First-principles data

When Zr2Ti5C3N4 in R3m (+2.4% biaxial strain in the (0001) plane) is calculated with TASK, the calculated band gap is 0.00 eV.
When SnTe2 in P63/mmc is calculated with hybrid DFT (HSE06), the calculated band gap is 0.00 eV.
We ran hybrid DFT (HSE06) on CaGe2S3 in I4/mmm and found that its calculated band gap is 0.97 eV.
We ran HISS on RhMn₃Ag₂ in No. 38 (remark: not the ground state) and found that its calculated band gap is 0.00 eV.